{"formula": "SiO2(101) (α-cristobalite, 4.9 single silanols/nm²)", "case": "band of the Si-O stretch of OH bonded to Si (mixed with the bend of OH bonded to Si; motion of the slab's own bonds; one mode per cell) at the reacting site before the step O-Hf(OMe)3* + H2S → O-Hf(OMe)2(SH)* + MeOH (earlier: Hf(OMe)4 monomer binds at O-H and loses OMe as MeOH), computational cell 1.6 nm² in area", "xc": "GGA-PBEsol", "remark": "not checked against measurements", "IR intensity per cell with the field normal to the surface [km/mol]": 3.2}
{"formula": "otherwise H-covered Si(001)-2×1", "case": "band of the antisymmetric deformation of CH3 bonded to Si (2 modes per cell) at the reacting site after the step SiH3CH3(g) → SiH3* + CH3* (at the two atoms of one dimer (bare Si and bare Si)), 2.4 nm² cell", "xc": "GGA-PBEsol", "remark": "not checked against measurements; the product may have lower forms", "IR intensity per cell with the field normal to the surface [km/mol]": 0.5}
{"formula": "β-Si3N4(0001) surface terminated with 6.0 NH2 and 6.0 NH per nm²", "case": "band of the antisymmetric N-H stretch of weakly hydrogen-bonded NH2 bonded to Si (5 modes per cell) at the reacting site before the step Ru(dmbd)(CO)3 → Ru(dmbd)(CO)2* + CO (dmbd = 2,3-dimethylbutadiene), computational cell 1.5 nm² in area", "xc": "r2SCAN+rVV10", "remark": "not checked against measurements", "IR intensity per cell with the field normal to the surface [km/mol]": 19}
{"formula": "bare Ru(0001)", "case": "band of the symmetric C-H stretch of CH3 bonded to C (one mode per cell) at the reacting site before the step Et* + H* → C2H6 (earlier: C2H6 dissociates at a bond to H), 1.0 nm² cell", "xc": "r2SCAN+rVV10", "remark": "not checked against measurements", "IR intensity per cell with the field normal to the surface [km/mol]": 15}